Computed values

Ta6GaGe [Pm-3] by MACE-MPA-0 (machine-learned potential) → energy of mixing ΔE_mix (reference states: Ta3Ge and Ta3Ga, both in space group Pm-3n) -4.212 meV/atom